Compound	Space group	Case	measured	Method	Remark	Result
CdI2-type SiS2	P-3m1	Mg substituting for Si, 11.1% Mg	-	r²SCAN+rVV10	-	lattice constant a 3.289 Å; lattice constant c 5.944 Å; mean distance from the doped site to its 6 nearest neighbours 2.495 Å; change in volume per atom 1.335 %
Ba3ScHf2O9	P-3m1	Nb_Hf defect, substitution level 1/4	-	PET-OMAD-S (machine-learned potential)	-	substitution energy -0.95 eV
VRh3	Pm-3m	-	-	HSE06	doubtful: it includes the strain energy of another functional's geometry	formation energy -0.50 eV per atom
Zr2Sb(100) slab	I4/mmm	10.2 Å thick film	-	r²SCAN	-	surface energy 1.58 J/m²
cubic perovskite KNiF3	-	-	ordered moment = 2.2 μB (perovskite, for Ni)	LDA	-	largest spin moment on one atom 1.476 μB
ZrPdSb(001) slab	Pnma	11.9 Å thick film	-	mBEEF	-	density of states within about 0.2 eV of the Fermi level 0.604 states/eV per atom
Zn2InAl2	-	(100)-oriented slab, ca. 10 Å thick, in the ordered crystal's own setting, outermost In sites occupied by Tl	-	r²SCAN	-	work function 4.32 eV
LaHI2	-	neutral V_La defect in a sheet, simulation box of 64 atoms	-	r²SCAN	-	electron affinity 5.48 eV
Pd8Au3	-	(100)-oriented slab, thickness ≈ 8 Å, indexed as {510} in the underlying cubic cell, Ag substituted for the outermost Pd	-	HSE06	-	calculated band gap 0.00 eV
Ru6RhAl7	P4/mmm	-	-	r²SCAN+SOC	-	density of states within about 0.4 eV of the Fermi level 0.658 states/eV per atom
AgAs2	P21/c	(110) surface, 11.9 Å film	-	PBEsol	-	work function 4.96 eV
NbW2Mo	Fm-3m	Ta_Nb defect, doped with 25% tantalum	-	PBEsol	-	density of states within about 0.4 eV of the Fermi level 0.434 states/eV per atom